PET-OMat-S (machine-learned potential) predicts that W5Au3 [Im-3m, No. 229] (remark: doubtful: the cell is unstable against strain in DFT) has a single-crystal elastic constant C11 of 173.8 GPa, a single-crystal elastic constant C12 of 277.4 GPa and a single-crystal elastic constant C44 of 161.5 GPa.

PBEsol predicts that Na2LiSbO4 [P-6m2, No. 187] (remark: doubtful) has a single-crystal elastic constant C11 of 101.4 GPa, a single-crystal elastic constant C12 of 104.5 GPa, a single-crystal elastic constant C13 of 30.15 GPa, a single-crystal elastic constant C33 of 66.73 GPa and a single-crystal elastic constant C44 of 34.65 GPa.

MACE-MPA-0 (machine-learned potential) gives CdNi2O4 [Fd-3m] a single-crystal elastic constant C11 of 174.2 GPa, a single-crystal elastic constant C12 of 174.1 GPa, a single-crystal elastic constant C44 of 82.64 GPa and a maximum zone-centre phonon frequency ω_max of the modelled cell of 582.9 cm⁻¹.

PET-OMat-S (machine-learned potential) gives Mo2Ga5 [P4/mbm, No. 127] a single-crystal elastic constant C11 of -13.06 GPa, a single-crystal elastic constant C12 of 287.6 GPa, a single-crystal elastic constant C13 of 75.71 GPa, a single-crystal elastic constant C33 of 244.9 GPa and a single-crystal elastic constant C44 of 44.84 GPa.

PBEsol predicts that Cu4OS [P-43m, No. 215] (remark: doubtful) has a single-crystal elastic constant C11 of 104.3 GPa and a single-crystal elastic constant C12 of 96.16 GPa.

PET-OMat-S (machine-learned potential) predicts that MgGePAs [R3m, No. 160] has a single-crystal elastic constant C11 of 56.72 GPa, a single-crystal elastic constant C12 of 55.59 GPa, a single-crystal elastic constant C13 of 31.42 GPa, a single-crystal elastic constant C33 of 104.6 GPa and a single-crystal elastic constant C44 of 20.96 GPa.

PBE gives LiY3S3Se2 [P-62m, No. 189] a single-crystal elastic constant C11 of 53.65 GPa, a single-crystal elastic constant C12 of 44.59 GPa, a single-crystal elastic constant C13 of 18.68 GPa, a single-crystal elastic constant C33 of 48.21 GPa and a single-crystal elastic constant C44 of -2.52 GPa.

PET-OMAD-S (machine-learned potential) predicts that Sn2Si6C7Ge [P3m1, No. 156] has a single-crystal elastic constant C11 of 236.8 GPa, a single-crystal elastic constant C12 of 123.7 GPa, a single-crystal elastic constant C13 of 112.8 GPa, a single-crystal elastic constant C33 of 259.2 GPa and a single-crystal elastic constant C44 of -34.23 GPa.